Simulation summary

α-quartz germanium(IV) oxide (P3$_{1}$21), F–vacancy defect pair (F$_{O}$–v$_{Ge}$), defect charge of -3 / DFT (r2SCAN) (remark: such values missed their lab check; an unsure alignment) / initial-state chemical shift of the germanium 2p binding energy for one atom 4.4 Å from the centre of the defect, referenced to the perfect lattice: -1.91 eV / initial-state chemical shift of the germanium 2p binding energy for one atom 4.5 Å from the centre of the defect, referenced to the perfect lattice: -1.91 eV / initial-state chemical shift of the oxygen 1s binding energy for one atom 4.5 Å from the centre of the defect, referenced to the perfect lattice: -2.02 eV / initial-state chemical shift of the oxygen 1s binding energy for one atom 4.6 Å from the centre of the defect, referenced to the perfect lattice: -1.96 eV / initial-state O 1s core-level binding energy shift relative to pristine bulk for an atom 4.8 Å from the defect center (3rd highest value among 3 inequivalent site types at that distance): -2.30 eV / oxygen 1s initial-state chemical shift in binding energy, referenced to the perfect lattice, for the atom with the 2nd highest value among 3 distinct kinds lying 4.8 Å from the centre of the defect: -2.13 eV